DFT results

Fe2VSi (Fm-3m), double counting: fixed, kelvin: 600 by r2SCAN+DMFT at 600 K with a fixed double counting, paramagnetic -> DMFT bandgap E_g in the PM phase 0.0 eV
Cr15Ta16O84(SeO4) (R3m) by r2SCAN+rVV10 -> total magnetic moment per atom 0.0 Bohr magnetons per atom
Ba3MgIr2O9 (P63/mmc), neutral O vacancy, O-rich by PBEsol -> E_f 3.1 eV
Mg2ZnN2 (I4/mmm) by r²SCAN -> cell volume per atom 12 Å^3/atom
orthorhombic NSiV₃ (Cmcm) by r2SCAN+rVV10 -> total magnetic moment per atom 0.0 Bohr magnetons per atom
tetragonal As₈Ca₃MnO₃₂Zr₄ (I-42m) by B3LYP (remark: the magnetic order is undecided) -> total magnetic moment per atom 0.1 Bohr magnetons per atom
tetragonal Nb₂S (P4/nmm) by r²SCAN -> E_f -0.8 eV per atom
tetragonal GdNi₂P₂ (I4/mmm) by r²SCAN -> E_f -1.1 eV per atom
hexagonal Ag₂LaMg₃ (P6/mmm) by r2SCAN+rVV10 -> mean specific surface energy of the Wulff polyhedron 1.069 J/m², surface area fraction of the dominant form on the equilibrium crystal shape 26 %, flatness of the crystal's equilibrium form 1, Wulff shape elongation 1.09, Wadell sphericity of the Wulff polyhedron 0.98, E_form (5 nm NP) -0.024 eV per atom
tetragonal AgAlTe₄Zn₂ (I-42m) by G0W0 with spin-orbit coupling -> calculated bandgap energy 2.0 eV
AgCuZnSnTe4 (I-4) by the study of doping limits (r2SCAN+rVV10, against HSE06's band edges) -> p-type Fermi-level pinning energy above the valence-band maximum -0.05 eV, n-type dopability limit below the conduction-band minimum (CBM) 0.561 eV
MgCd2Se3 (Imm2), (010) surface by the study of adsorption in HSE06+D4 (starting from r2SCAN+rVV10's structures) (remark: at this coverage) -> adsorption energy ΔE_H calculated with HSE06+D4 1.60 eV